Q: What does DFT (LDA) give for triclinic Ga$_{6}$AsP$_{3}$N$_{2}$ in P1, #1?
A: The energy of mixing from Ga3P2N and Ga3As2N in the Cmc21 structure is 2.522 meV/atom.